Simulation summary

compound, space group, case, functional, surface energy γ [J/m2]
La2Al4O9(111), Pbam, -, r2SCAN meta-GGA, 1.09
Ag2ZnSnTe4, I-4, "(101) surface, another cut", r²SCAN+rVV10, 0.44